At the r2SCAN meta-GGA level, ZrMo7 (space group Im-3m) shows a density of 9.77 g/cm³, an energy above competing phases of 52 meV/atom, a cohesive energy of 5.63 eV/atom and a states at Fermi level of 0.50 per eV per atom.
According to r2SCAN meta-GGA, zabuyelite (Li2CO3) (space group C2/c) has a shear modulus of 27 GPa and a Young's modulus of 71 GPa.